| Crystal | Space group | System | Functional | PBE energy relative to the mixture of competing phases [meV per atom] |
|---|---|---|---|---|
| Ni3SiSe | P21/m, No. 11 | compare: mixture | PBE against the same mixture | 45 |
| Cs3Zr2Cl9 | R-3c | compare: mixture | PBE against the same mixture | 17 |
| ScPt2Al | Fm-3m, No. 225 | compare: mixture | PBE against the same mixture | 61 |
| cadmium hexafluorozirconate | Fm-3m, No. 225 | compare: mixture | PBE against the same mixture | -53 |
| lithium ozonide | Imm2, No. 44 | compare: mixture | PBE against the same mixture | 82 |
| IrTeBr | P63mc | compare: mixture | PBE against the same mixture | 40 |
| Fr2GeRnF6 | I4/mmm | compare: mixture | PBE against the same mixture | 25 |
| Li2Cr2Si2O11 | P1, No. 1 | compare: mixture | PBE against the same mixture | 13 |
| SmBi3 | Pm-3m, No. 221 | compare: mixture | PBE against the same mixture | 62 |
| rhombohedral KAsF6 | R-3 | compare: mixture | PBE against the same mixture | -208 |
| PaNi2B2C | I4/mmm, No. 139 | compare: mixture | PBE against the same mixture | -12 |
| UMo4Ir15 | R-3m, No. 166 | compare: mixture | PBE against the same mixture | 36 |
| double perovskite Ba2ScNbO6 | Fm-3m, No. 225 | compare: mixture | PBE against the same mixture | -75 |
| nickel(III) hydroxide | R3, No. 146 | compare: mixture | PBE against the same mixture | -52 |
| Ba3SrCuO5 | Cmcm, No. 63 | compare: mixture | PBE against the same mixture | 37 |
| Ba2InO2N | Cmc21, No. 36 | compare: mixture | PBE against the same mixture | 97 |
| MgBe3SiC3 | P21/m, No. 11 | compare: mixture | PBE against the same mixture | 75 |
| Cu2ZnO4 | Fd-3m | compare: mixture | PBE against the same mixture | 82 |